Q: What does r²SCAN give for KIn(SeO3)2 (Pnma)?
A: The a-axis hole effective mass is 1.6 m_e, the hole effective mass along the c axis is 7.2 m_e and the m$_{h}$* (∥ b) is 13 m_e.

Q: What does r²SCAN give for Ce$_{3}$N$_{6}$V$_{2}$ (I4/mmm, tetragonal)?
A: The total magnetic moment per atom is 0.0 μ_B/atom.

Q: What does r²SCAN give for Al$_{2}$CrRh (Fm$\bar{3}$m, cubic)?
A: The N(E$_{F}$) is 0.32 per eV per atom.

Q: What does HSE06 give for SSeTa (P$\bar{3}$m1, trigonal)?
A: The theoretical energy band gap is 0.0 eV.
Experiment gives SSeTa (P-3m1) a band gap of 0 eV (1T, a metal, no gap).